DFT results

gas-phase reaction AlCpCl2 → AlCpCl + Cl | PBE0-D3(BJ) | Al-Cl distance to the leaving ligand in the reactant 2.120 Å | total Wiberg-Mayer bond order to the leaving ligand 0.88 | relaxed force constant of the bond that breaks 224 N/m | Bader charge on the leaving ligand in the reactant -0.83 e | electronic dissociation energy to unrelaxed fragments 475 kJ/mol
gas-phase reaction AlCl2(Me-amd) → AlCl(Me-amd) + Cl, Me-amd: N,N'-dimethylacetamidinato | PBE0-D3(BJ) | Al-Cl distance to the leaving ligand in the reactant 2.108 Å | total Wiberg-Mayer bond order to the leaving ligand 0.89 | relaxed force constant of the bond that breaks 237 N/m | Bader charge on the leaving ligand in the reactant -0.84 e | electronic dissociation energy to unrelaxed fragments 516 kJ/mol
gas-phase reaction AlEtCl2 → AlEtCl + Cl | PBE0-D3(BJ) | Al-Cl distance to the leaving ligand in the reactant 2.092 Å | total Wiberg-Mayer bond order to the leaving ligand 0.95 | relaxed force constant of the bond that breaks 256 N/m | Bader charge on the leaving ligand in the reactant -0.82 e | electronic dissociation energy to unrelaxed fragments 493 kJ/mol